* F occupying the oxygen site in a-InGaZnO4 cooled from the melt at 3 K/ps, O site, original bond lengths 1.98 Å (Zn) and 2.15, 2.17, 2.19 Å (In): HISS (remark: a learned potential made the glass; not checked against measurements; one site in one model) reaction energy of filling the O vacancy (negative if favourable) (from ½F2, charge 0 when empty and +1 when filled, Fermi level at the conduction band minimum) -5.11 eV, reaction energy of filling the O vacancy (negative if favourable) (from ½F2, charge +2 when empty and +1 when filled, Fermi level at the conduction band minimum) -5.17 eV